Relaxed structures from a DFT study of an In dangling bond (backed by two As and one O) near the interface of Al2O3 on In-terminated InAs(001)

They can include metastable forms and reference structures, such as a clean host or a free molecule. Learned potentials proposed many of the starting structures, and made any amorphous part.

A reaction's end (Al62As40H2In48O104), relaxed in HSE06:
256
Lattice="12.2171 0 0 0 12.2171 0 -0.1269 -0.2775 28.9809" pbc="T T T"
In 3.296 5.473 0.026
In 2.689 0.173 0.318
In 6.322 8.767 0.495
In 11.948 9.014 0.528
In 6.151 3.028 0.63
In 8.95 6.147 0.573
In 9.282 11.796 0.646
As 1.404 4.202 1.458
As 4.464 7.337 1.652
As 1.463 10.578 1.79
As 10.749 1.337 1.898
As 4.408 1.486 1.859
As 7.431 10.598 2
As 7.556 4.591 2.142
As 10.63 7.414 2.105
In 3.011 8.968 3.216
In 2.871 3.004 3.336
In 0.081 5.798 3.252
In 9.161 2.923 3.368
In 9.055 9.038 3.438
In 5.908 12.154 3.43
In 5.91 6.052 3.499
In 0.03 12.064 3.451
As 1.508 7.44 4.801
As 1.491 1.422 4.945
As 7.564 1.409 4.873
As 10.713 4.412 4.887
As 4.412 4.45 4.941
As 4.458 10.496 4.867
As 10.633 10.557 4.919
As 7.519 7.54 4.962
In 6.023 2.927 6.401
In 9.11 5.953 6.355
In 12.163 8.952 6.358
In 2.992 12.057 6.415
In 9.074 12.083 6.42
In 12.144 2.891 6.468
In 2.957 6.004 6.479
In 6.024 9.069 6.466
As 4.524 1.369 7.937
As 7.57 4.454 7.909
As 10.617 7.459 7.919
As 1.441 10.525 7.898
As 10.585 1.388 7.964
As 1.435 4.437 7.98
As 4.536 7.505 7.979
As 7.553 10.585 7.987
In 9.086 8.993 9.445
In 3.022 9.082 9.44
In 12.125 12.045 9.427
In 2.981 2.892 9.456
In 9.059 2.934 9.47
In 6.059 5.947 9.49
In 12.08 5.912 9.496
In 6.041 12.117 9.53
As 1.497 7.472 10.845
As 1.415 1.373 10.97
As 7.557 1.456 11.049
As 4.531 4.372 10.99
As 7.587 7.471 11.015
As 10.616 10.533 10.955
As 4.485 10.61 11.035
As 10.567 4.386 11.081
In 2.957 5.944 12.394
In 0.026 8.996 12.352
In 6.026 9.014 12.494
In 9.108 12.088 12.475
In 2.961 -0.038 12.56
In 12.098 2.806 12.576
In 6.011 2.915 12.648
In 9.101 5.983 12.619
As 4.381 7.509 13.901
As 10.832 7.501 13.899
As 7.495 10.655 13.939
As 1.439 4.429 13.971
As 1.417 10.56 13.967
As 10.649 1.218 14.188
As 4.453 1.398 14.219
As 7.462 4.529 14.199
In 9.211 9.149 15.16
In 8.763 2.579 15.379
In 3.172 3.29 15.54
In 0.006 5.948 15.53
In 2.945 9.143 15.523
In 5.716 6.013 15.62
H 8.248 7.707 15.639
In 12.014 11.657 15.712
In 5.884 11.884 15.713
O 7.195 1.324 16.01
O 4.743 10.085 16.116
O 10.988 9.907 16.265
O 4.002 5.021 16.5
O 10.9 5.135 16.761
O 6.391 7.544 16.908
O 1.389 6.717 16.985
O 3.774 7.707 17.13
O 1.163 0.071 17.223
Al 5.17 8.76 17.209
O 2.382 2.61 17.349
O 8.316 9.799 17.274
O 8.923 2.653 17.422
O 1.74 9.627 17.477
Al 3.029 6.108 17.579
O 9.739 7.718 17.602
Al 7.952 8.063 17.589
Al 7.258 1.349 17.778
O 11.455 1.795 17.802
O 8.163 5.324 17.828
Al 9.801 5.945 17.758
O 6.006 0.067 17.931
Al 0.919 1.68 17.939
Al 10.722 9.193 17.851
Al 1.328 8.074 18.13
O 8.657 0.453 18.447
Al 1.846 11.145 18.381
Al 8.666 10.948 18.536
Al 8.209 3.768 18.573
O 5.702 9.621 18.604
Al 9.978 1.75 18.715
O 6.719 2.779 18.741
O 10.425 10.659 18.808
O 11.991 8.455 18.909
O 3.418 11.475 18.906
Al 2.927 3.138 18.97
O 2.611 4.878 18.951
Al 5.092 11.232 18.986
O 2.427 7.357 19.307
O 7.554 7.707 19.313
O 5.534 5.123 19.439
O 10.027 5.893 19.501
O 1.586 2.134 19.601
O 9.202 3.035 19.86
Al 6.379 6.507 19.909
O 0.776 11.537 19.873
O 8.026 10.224 19.96
O 4.225 2.645 20.089
Al 5.796 3.538 20.056
Al 6.562 9.161 20.195
Al 11.184 11.514 20.155
O 10.609 0.938 20.308
O 0.232 6.186 20.341
Al 1.942 5.702 20.42
O 5.264 7.823 20.35
O 11.538 3.399 20.485
Al 3.558 7.915 20.549
Al 11.136 5.046 20.552
Al 11.632 7.826 20.563
O 5.533 10.792 20.758
Al 9.072 6.616 20.856
Al 0.823 2.803 21.044
O 9.889 8.166 20.964
O 2.973 9.424 21.232
O 7.468 6.08 21.256
Al 1.531 -0.05 21.405
Al 10.089 2.395 21.366
Al 8.917 9.739 21.432
O 3.096 6.51 21.498
O 10.595 10.543 21.525
O 3.286 0.097 21.612
Al 4.224 1.652 21.644
O 6.693 3.586 21.583
O 1.708 4.236 21.573
O 5.921 1.093 21.66
O 10.119 5.531 21.887
O 7.348 8.812 21.933
Al 4.076 10.664 21.919
O 0.295 8.288 21.959
O 0.824 1.404 22.104
Al 6.591 11.745 22.241
O 8.764 1.678 22.348
O 8.265 11.17 22.35
Al 1.653 9.345 22.502
O 0.84 10.942 22.45
Al 7.071 2.18 22.611
Al 7.084 5.15 22.724
O 3.832 2.71 22.934
O 10.981 2.975 22.928
O 5.28 5.172 23
Al 4.033 6.411 22.963
Al 11.419 10.773 23.091
O 4.826 7.919 23.155
O 5.353 10.939 23.162
Al 8.974 0.203 23.446
Al 1.503 4.587 23.356
O 0.133 5.622 23.42
Al 6.534 8.159 23.382
O 10.847 0.219 23.502
O 8.46 4.346 23.526
Al 12.065 1.702 23.646
Al 10.446 4.974 23.597
O 3.01 10.407 23.593
O 7.153 0.587 23.789
Al 0.022 7.444 23.8
O 1.787 8.24 23.83
Al 4.791 3.737 23.918
O 2.847 5.578 24.044
O 7.231 6.628 23.971
O 6.342 2.858 24.184
O 11.498 9.386 24.169
O 1.074 3.143 24.267
O 10.48 6.744 24.292
Al 4.264 11.312 24.443
O 6.571 9.091 24.962
O 8.931 11.348 24.954
O 4.487 0.683 25.053
Al 8.338 3.636 25.128
Al 2.66 9.185 25.06
O 0.613 0.912 25.239
Al 6.492 1.291 25.333
O 10.073 4.156 25.337
O 4.499 4.517 25.549
Al 7.49 10.473 25.536
Al 3.425 5.965 25.726
O 0.392 7.544 25.685
Al 7.313 6.404 25.76
O 3.563 7.767 25.764
O 4.211 10.158 25.777
O 8.178 2.018 25.9
Al 1.312 2.465 25.87
Al 11.984 9.283 25.892
Al 10.446 6.9 26.019
O 1.432 10.168 25.998
O 7.253 4.629 26.164
Al 5.2 8.447 26.158
O 6.45 11.738 26.219
O 11.382 10.93 26.426
Al 0.676 11.792 26.415
O 5.821 6.865 26.513
O 8.744 7.097 26.489
Al 4.102 1.382 26.625
Al 9.699 11.182 26.553
O 5.637 2.243 26.7
O 2.761 2.363 26.73
Al 5.663 4.035 26.769
Al 10.915 4.042 26.86
O 10.725 8.44 26.908
O 8.433 9.961 26.926
O 0.2 3.148 27.023
O 11.416 5.724 27.047
O 2.315 5.68 27.074
Al 5.114 10.979 27.107
Al 0.766 6.618 27.16
Al 8.723 1.802 27.612
O 4.049 -0.034 27.747
O 9.466 0.205 27.723
Al 9.109 8.565 27.749
O 5.511 9.398 27.716
O 10.086 2.886 27.918
O 0.96 0.363 28
H 9.173 5.041 28.109
O 5.015 4.264 28.398
O 0.948 7.591 28.544
O 7.54 1.685 28.843
In 11.962 2.067 28.81
O 8.023 7.736 28.927
O 10.035 9.721 28.968

A reaction's end (Al62As40H2In48O104), relaxed in HSE06:
256
Lattice="12.2171 0 0 0 12.2171 0 -0.1269 -0.2775 28.9809" pbc="T T T"
In 3.46 5.534 0.069
O 10.426 10.319 0.13
In 2.512 0.369 0.247
In 0.641 2.463 0.19
In 6.512 8.842 0.464
In 9.351 12.185 0.608
In 12.105 9.127 0.75
H 6.788 3.855 1.298
As 1.589 4.518 1.629
As 4.614 7.459 1.607
As 7.833 4.796 1.843
As 10.565 7.295 1.797
As 10.897 1.617 1.865
As 1.603 10.692 1.86
As 7.621 10.715 1.929
As 4.378 1.359 1.994
In 3.147 9.059 3.23
In 9.267 3.06 3.316
In 0.068 6.016 3.272
In 9.192 9.045 3.284
In 0.066 -0.018 3.411
In 3.043 3.126 3.362
In 6.11 6.144 3.364
In 6.072 12.179 3.441
As 7.676 1.528 4.835
As 1.588 7.561 4.798
As 10.715 10.592 4.833
As 1.579 1.524 4.912
As 10.776 4.531 4.888
As 4.623 4.569 4.89
As 7.65 7.62 4.899
As 4.586 10.56 4.888
In 9.162 12.133 6.347
In -0.001 2.963 6.438
In 6.123 2.989 6.401
In 9.178 6.037 6.368
In 3.061 6.061 6.416
In 0.023 9.058 6.355
In 3.063 12.136 6.38
In 6.123 9.095 6.451
As 4.593 1.435 7.917
As 10.655 1.435 7.922
As 1.522 4.506 7.937
As 7.645 4.52 7.916
As 10.693 7.543 7.914
As 1.52 10.609 7.89
As 4.609 7.551 7.961
As 7.637 10.646 7.95
In 3.027 2.939 9.437
In 9.122 2.963 9.45
In 3.079 9.124 9.417
In 9.139 9.05 9.442
In -0.042 12.1 9.416
In 6.095 -0.065 9.501
In 6.104 5.984 9.494
In 12.149 5.964 9.468
As 1.552 7.519 10.837
As 1.455 1.422 10.964
As 7.603 1.489 11.03
As 4.566 4.41 10.988
As 7.627 7.517 11.01
As 4.531 10.648 11.021
As 10.667 10.581 10.952
As 10.624 4.424 11.054
In 0.058 9.02 12.349
In 2.985 5.973 12.399
In 9.133 -0.105 12.471
In 2.98 -0.02 12.547
In 6.046 9.036 12.497
In 12.119 2.833 12.574
In 6.033 2.928 12.632
In 9.132 6 12.601
As 4.402 7.53 13.92
As 10.851 7.523 13.89
As 7.509 10.683 13.937
As 1.453 4.455 13.97
As 1.431 10.583 13.977
As 10.66 1.237 14.194
As 4.465 1.411 14.21
As 7.481 4.536 14.187
In 9.176 9.122 15.156
In 8.736 2.559 15.377
In 3.17 3.29 15.54
In -0.011 5.949 15.527
In 2.929 9.141 15.543
In 5.729 6.002 15.626
H 8.207 7.68 15.568
In 11.99 11.641 15.719
In 5.863 11.869 15.708
O 7.158 1.316 16.02
O 4.731 10.077 16.142
O 10.952 9.895 16.268
O 3.999 5.018 16.507
O 10.89 5.138 16.769
O 6.382 7.534 16.926
O 1.369 6.709 16.989
O 1.133 0.052 17.245
O 3.754 7.698 17.16
Al 5.154 8.743 17.226
O 2.353 2.606 17.34
O 8.277 9.765 17.3
O 8.88 2.64 17.42
O 1.703 9.612 17.494
Al 3.007 6.094 17.579
O 9.689 7.697 17.606
Al 7.913 8.041 17.658
Al 7.21 1.329 17.787
O 11.414 1.768 17.789
O 8.125 5.303 17.796
Al 9.765 5.922 17.758
O 5.968 0.038 17.941
Al 0.882 1.675 17.924
Al 10.672 9.179 17.85
Al 1.282 8.059 18.141
O 8.61 0.433 18.448
Al 1.806 11.127 18.408
Al 8.148 3.756 18.561
O 5.673 9.588 18.636
Al 8.615 10.928 18.554
Al 9.933 1.737 18.701
O 6.665 2.758 18.75
O 10.377 10.644 18.81
O 11.938 8.437 18.913
O 3.38 11.44 18.941
Al 2.891 3.127 18.972
O 2.582 4.871 18.96
Al 5.057 11.204 19.001
O 2.366 7.344 19.333
O 7.514 7.655 19.375
O 5.51 5.093 19.479
O 9.956 5.871 19.509
O 1.542 2.123 19.58
O 9.131 3.017 19.85
O 0.729 11.502 19.907
Al 6.316 6.481 19.991
O 7.985 10.186 19.978
O 4.172 2.621 20.109
Al 5.753 3.5 20.09
Al 6.512 9.142 20.243
Al 11.132 11.5 20.154
O 10.548 0.921 20.299
O 11.478 3.381 20.43
Al 1.887 5.689 20.431
O 0.17 6.172 20.356
O 5.211 7.809 20.401
Al 11.072 5.024 20.556
Al 11.578 7.813 20.572
Al 3.5 7.894 20.564
O 5.491 10.767 20.78
Al 9 6.588 20.872
Al 0.751 2.779 21.009
O 9.839 8.129 20.993
Al 10 2.375 21.341
O 7.403 6.064 21.337
O 2.918 9.391 21.267
Al 1.473 -0.097 21.447
O 3.052 6.49 21.524
Al 8.871 9.711 21.454
O 10.553 10.51 21.514
O 6.624 3.562 21.633
O 1.624 4.215 21.564
O 3.224 0.053 21.66
O 5.83 1.07 21.709
Al 4.136 1.634 21.678
O 10.028 5.466 21.892
Al 4.036 10.631 21.935
O 0.228 8.269 21.984
O 7.313 8.784 21.981
O 0.766 1.387 22.08
O 8.676 1.666 22.337
Al 6.538 11.733 22.286
O 8.216 11.149 22.365
O 0.808 10.897 22.519
Al 1.611 9.282 22.557
Al 6.979 2.158 22.675
Al 7.011 5.111 22.79
O 3.673 2.711 22.935
O 10.903 2.957 22.864
O 5.207 5.15 23.043
Al 3.976 6.407 23.008
Al 11.354 10.733 23.085
O 4.816 7.896 23.241
O 5.311 10.885 23.184
Al 1.409 4.546 23.347
Al 8.923 0.205 23.425
O 10.787 0.2 23.44
O 0.043 5.595 23.388
Al 6.532 8.152 23.465
Al 11.982 1.691 23.599
O 8.356 4.28 23.617
Al 10.404 4.903 23.591
O 2.993 10.281 23.635
O 7.1 0.568 23.812
Al -0.086 7.393 23.785
O 1.745 8.091 23.837
Al 4.646 3.717 23.937
O 2.761 5.515 24.048
O 7.185 6.595 24.073
O 6.124 2.758 24.212
O 11.393 9.338 24.168
O 0.893 3.16 24.301
O 10.362 6.665 24.32
Al 4.24 11.191 24.493
Al 2.687 9.02 25.036
O 6.674 9.114 25.04
O 8.974 11.414 24.967
O 4.37 0.565 25.109
O 0.539 0.87 25.103
Al 8.364 3.622 25.237
O 10.15 4.021 25.297
Al 6.346 1.249 25.357
O 4.444 4.562 25.57
Al 7.579 10.519 25.641
Al 3.287 5.895 25.735
O 0.179 7.42 25.698
Al 7.29 6.251 25.833
O 3.647 7.66 25.775
O 1.365 9.912 25.823
O 8.068 2.011 25.936
Al 1.164 2.405 25.872
Al 11.882 9.216 25.899
O 4.21 10.092 25.867
Al 10.461 6.805 26.056
Al 0.882 11.62 26.069
O 7.102 4.495 26.188
Al 5.269 8.444 26.242
O 6.448 11.742 26.204
O 11.492 10.949 26.446
Al 9.843 11.475 26.516
Al 3.649 1.14 26.624
O 2.717 2.569 26.552
O 8.86 6.308 26.675
O 6.007 6.957 26.726
O 5.46 2.134 26.772
Al 5.519 3.921 26.775
O 10.493 8.43 26.834
Al 10.879 3.983 26.895
O 2.168 0.025 27.033
O -0.005 2.876 27.146
O 2.253 5.704 27.148
O 8.576 10.282 27.094
O 11.409 5.649 27.203
Al 0.718 6.631 27.229
Al 5.143 11.018 27.156
O 9.747 0.565 27.643
Al 8.693 1.987 27.626
O 5.605 9.455 27.748
O 9.507 3.557 27.909
O 4.419 0.126 28.015
Al 9.346 9.024 28.037
O 4.97 4.106 28.436
O 0.867 7.856 28.381
In 8.904 5.797 28.761
O 8.233 7.885 28.779
O 7.602 1.483 28.882
In 5.616 1.905 28.969
